Within HSE06, CaPb2PtO6 (Cmmm, No. 65) is found to have a calculated band gap with spin-orbit coupling of 0.00 eV.

Within r²SCAN, Sc3CSb (Cmcm, No. 63) is found to have a calculated band gap with spin-orbit coupling of 0.00 eV.

PtCu2Zn6 (P-3m1, No. 164) was studied in r²SCAN, where its calculated band gap with spin-orbit coupling equals 0.00 eV.

Within r²SCAN, Ca3Pd2Pt7 (R-3m, No. 166) is found to have a calculated band gap with spin-orbit coupling of 0.00 eV.

Within r²SCAN, HfAgGe2 (P4/nmm, No. 129) is found to have a calculated band gap with spin-orbit coupling of 0.00 eV.

Hf4CoPt (I422, No. 97) was studied in r²SCAN, where its calculated band gap with spin-orbit coupling equals 0.00 eV.

Pd5HgSe (P4/mmm) was studied in HSE06, where its calculated band gap with spin-orbit coupling equals 0.00 eV.

Within r2SCAN+rVV10, InSnSe (P-3m1, No. 164) is found to have a calculated band gap with spin-orbit coupling of 0.00 eV.